crystal, symmetry, method, result
BaCuSn2, "Cmmm, No. 65", r2SCAN, interband part of Im ε(ω) at a photon energy of 0.5 eV 61; interband part of Im ε(ω) at a photon energy of 0.75 eV 27; interband part of Im ε(ω) at a photon energy of 1 eV 18; interband part of Im ε(ω) at a photon energy of 1.25 eV 13; interband part of Im ε(ω) at a photon energy of 1.5 eV 13; interband part of Im ε(ω) at a photon energy of 2 eV 14
Sr2Pd3AuAl4, P-4m2, r2SCAN, interband part of Im ε(ω) at a photon energy of 0.5 eV 110; interband part of Im ε(ω) at a photon energy of 0.75 eV 59; interband part of Im ε(ω) at a photon energy of 1 eV 34; interband part of Im ε(ω) at a photon energy of 1.25 eV 24; interband part of Im ε(ω) at a photon energy of 1.5 eV 18; interband part of Im ε(ω) at a photon energy of 2 eV 11
Ti3Ta2Nb2, "C2/m, No. 12", r2SCAN, interband part of Im ε(ω) at a photon energy of 3 eV 16; interband part of Im ε(ω) at a photon energy of 5 eV 14
Ra4PoI5, "Immm, No. 71", r²SCAN+rVV10, interband part of Im ε(ω) at a photon energy of 0.5 eV 0.88; interband part of Im ε(ω) at a photon energy of 0.75 eV 3.1; interband part of Im ε(ω) at a photon energy of 1 eV 6.1; interband part of Im ε(ω) at a photon energy of 1.25 eV 0.81; interband part of Im ε(ω) at a photon energy of 1.5 eV 0.50; interband part of Im ε(ω) at a photon energy of 2 eV 0.29
SrCaZnSn, F-43m, r2SCAN, interband part of Im ε(ω) at a photon energy of 3 eV 8.5; interband part of Im ε(ω) at a photon energy of 5 eV 5.1
AuAsSe, "P1, No. 1", r2SCAN, interband part of Im ε(ω) at a photon energy of 3 eV 11; interband part of Im ε(ω) at a photon energy of 5 eV 9.9
ScAuSb2, "Cm, No. 8", r2SCAN, interband part of Im ε(ω) at a photon energy of 0.5 eV 60; interband part of Im ε(ω) at a photon energy of 0.75 eV 43; interband part of Im ε(ω) at a photon energy of 1 eV 33; interband part of Im ε(ω) at a photon energy of 1.25 eV 30; interband part of Im ε(ω) at a photon energy of 1.5 eV 27; interband part of Im ε(ω) at a photon energy of 2 eV 20
Mn2Ni9Ga, "P4/mmm, No. 123", r2SCAN, interband part of Im ε(ω) at a photon energy of 0.5 eV 42; interband part of Im ε(ω) at a photon energy of 0.75 eV 42; interband part of Im ε(ω) at a photon energy of 1 eV 35; interband part of Im ε(ω) at a photon energy of 1.25 eV 32; interband part of Im ε(ω) at a photon energy of 1.5 eV 25; interband part of Im ε(ω) at a photon energy of 2 eV 29
Ba2SbSe3, "Immm, No. 71", r²SCAN+rVV10, interband part of Im ε(ω) at a photon energy of 0.5 eV 0.77; interband part of Im ε(ω) at a photon energy of 0.75 eV 4.8; interband part of Im ε(ω) at a photon energy of 1 eV 20; interband part of Im ε(ω) at a photon energy of 1.25 eV 8.6; interband part of Im ε(ω) at a photon energy of 1.5 eV 4.5; interband part of Im ε(ω) at a photon energy of 2 eV 2.4
MgPdIn2, Cmcm, r2SCAN, interband part of Im ε(ω) at a photon energy of 3 eV 13; interband part of Im ε(ω) at a photon energy of 5 eV 4.4
PdAu4Zn, "C2/m, No. 12", r2SCAN, interband part of Im ε(ω) at a photon energy of 0.5 eV 36; interband part of Im ε(ω) at a photon energy of 0.75 eV 21; interband part of Im ε(ω) at a photon energy of 1 eV 21; interband part of Im ε(ω) at a photon energy of 1.25 eV 19; interband part of Im ε(ω) at a photon energy of 1.5 eV 16; interband part of Im ε(ω) at a photon energy of 2 eV 11
La8GeSe4S3, "R-3m, No. 166", r²SCAN+rVV10, interband part of Im ε(ω) at a photon energy of 0.5 eV 52; interband part of Im ε(ω) at a photon energy of 0.75 eV 13; interband part of Im ε(ω) at a photon energy of 1 eV 5.8; interband part of Im ε(ω) at a photon energy of 1.25 eV 3.2; interband part of Im ε(ω) at a photon energy of 1.5 eV 2.6; interband part of Im ε(ω) at a photon energy of 2 eV 4.0
Hf3ZnO, Cmcm, r2SCAN, interband part of Im ε(ω) at a photon energy of 3 eV 13; interband part of Im ε(ω) at a photon energy of 5 eV 6.2
TaNb2Zn, "P4mm, No. 99", r2SCAN, interband part of Im ε(ω) at a photon energy of 0.5 eV 53; interband part of Im ε(ω) at a photon energy of 0.75 eV 43; interband part of Im ε(ω) at a photon energy of 1 eV 46; interband part of Im ε(ω) at a photon energy of 1.25 eV 43; interband part of Im ε(ω) at a photon energy of 1.5 eV 37; interband part of Im ε(ω) at a photon energy of 2 eV 26
HfTaMo, "I4mm, No. 107", r2SCAN, interband part of Im ε(ω) at a photon energy of 0.5 eV 99; interband part of Im ε(ω) at a photon energy of 0.75 eV 56; interband part of Im ε(ω) at a photon energy of 1 eV 30; interband part of Im ε(ω) at a photon energy of 1.25 eV 17; interband part of Im ε(ω) at a photon energy of 1.5 eV 14; interband part of Im ε(ω) at a photon energy of 2 eV 25
BaPd5Al2, "Immm, No. 71", r2SCAN, interband part of Im ε(ω) at a photon energy of 3 eV 12; interband part of Im ε(ω) at a photon energy of 5 eV 4.2